Compound & Space group & System & Method & Result \\
\hline
zinc telluride & - & As-for-Te substitution (As$_{Te}$), q = -1 & DFT (r2SCAN) & onsite force constant Φ$_{ii}$ of the arsenic atom along any direction 10.7 eV/Å² \\
zinc-blende BP & F-43m & interstitial As, charge +1 & DFT (r2SCAN) & on-site force constant of As along the softest direction 10.5 eV/Å²; on-site IFC of As (intermediate axis) 14.7 eV/Å²; maximum principal value of the onsite force-constant tensor Φ$_{ii}$ of the arsenic atom 34.6 eV/Å² \\